DFT results

With r2SCAN, we obtain for Tb2PdAg (P4/mmm) a theoretical density of 9.78 g/cm^3, a formation energy ΔE_cp relative to the most competing phases of 26 meV atom⁻¹ and a total DOS at the Fermi energy of 0.72 per eV per atom.
With r2SCAN, we obtain for TbPt7Ge2 (I4/mmm) a theoretical density of 16.46 g/cm^3, a formation energy ΔE_cp relative to the most competing phases of 10 meV atom⁻¹ and a total DOS at the Fermi energy of 0.27 per eV per atom.
With r2SCAN, we obtain for ZrFe3Ge2 (P6_3/mmc) a theoretical density of 7.66 g/cm^3, a formation energy ΔE_cp relative to the most competing phases of 38 meV atom⁻¹, an atomization energy per atom of 4.88 eV/atom and a total DOS at the Fermi energy of 0.58 per eV per atom.
Calculations on Cu8MnAl15O32 (C2/m) with r2SCAN+U yield a theoretical density of 4.66 g/cm^3, a formation energy ΔE_cp relative to the most competing phases of 43 meV atom⁻¹ and a total DOS at the Fermi energy of 0.14 per eV per atom.
With r2SCAN+U, we obtain for NdCoB5O10 (P2_1/c) a theoretical density of 4.43 g/cm^3 and a formation energy ΔE_cp relative to the most competing phases of -9 meV atom⁻¹.
With r2SCAN, we obtain for K4SrU3O12 (Im-3m) a theoretical density of 5.80 g/cm^3, a formation energy ΔE_cp relative to the most competing phases of -9 meV atom⁻¹ and an atomization energy per atom of 5.82 eV/atom.
With r2SCAN, we obtain for pentatitanium trisilicide (Ti5Si3) (I4/mcm) a theoretical density of 4.43 g/cm^3, a formation energy ΔE_cp relative to the most competing phases of 27 meV atom⁻¹, an atomization energy per atom of 5.45 eV/atom and a total DOS at the Fermi energy of 0.58 per eV per atom. In experiments on Ti5Si3 (P63/mcm), the density is 4.3 g/cm³.
With r2SCAN, we obtain for BiCuS (Pnma) a theoretical density of 7.06 g/cm^3, a formation energy ΔE_cp relative to the most competing phases of 75 meV atom⁻¹ and an atomization energy per atom of 3.21 eV/atom.
With r2SCAN+rVV10, we obtain for CsGdHgTe3 (Cmcm) a theoretical density of 6.52 g/cm^3, a formation energy ΔE_cp relative to the most competing phases of -31 meV atom⁻¹ and an atomization energy per atom of 3.39 eV/atom.
With r2SCAN, we obtain for MgInCrSe4 (Imma) a theoretical density of 5.02 g/cm^3, a formation energy ΔE_cp relative to the most competing phases of 30 meV atom⁻¹ and an atomization energy per atom of 3.48 eV/atom.
Calculations on delafossite AgAlO2 (R-3m) with r2SCAN yield a theoretical density of 6.30 g/cm^3, a formation energy ΔE_cp relative to the most competing phases of -59 meV atom⁻¹ and an atomization energy per atom of 5.21 eV/atom.
Calculations on Y2FeCo2 (Immm) with r2SCAN yield a theoretical density of 6.45 g/cm^3, a formation energy ΔE_cp relative to the most competing phases of 60 meV atom⁻¹, an atomization energy per atom of 4.54 eV/atom and a total DOS at the Fermi energy of 0.66 per eV per atom.
Calculations on BaIn2P2 (P21/m) with r2SCAN+rVV10 yield a theoretical density of 5.23 g/cm^3, a formation energy ΔE_cp relative to the most competing phases of -15 meV atom⁻¹ and an atomization energy per atom of 3.69 eV/atom.
With r2SCAN+U, we obtain for Ti2GeO6 (Ibam) a theoretical density of 2.79 g/cm^3 and a formation energy ΔE_cp relative to the most competing phases of 130 meV atom⁻¹.
With r2SCAN+rVV10, we obtain for MgO (Fm-3m) a theoretical density of 3.62 g/cm^3 and an atomization energy per atom of 5.36 eV/atom. Experiment gives it a density of 3.56 g/cm³ (periclase) and a cohesive energy of 242 kcal/mol (heat of vaporization).
Calculations on CuHgAuSnTe4 (I-4) with r2SCAN+rVV10 yield a theoretical density of 7.27 g/cm^3, a formation energy ΔE_cp relative to the most competing phases of 38 meV atom⁻¹, an atomization energy per atom of 2.89 eV/atom and a total DOS at the Fermi energy of 0.05 per eV per atom.